Computed values

* BaNiO2 [Cmcm], (100) facet, 5.6 Å thick film: GGA-PBEsol specific surface energy 0.96 J m-2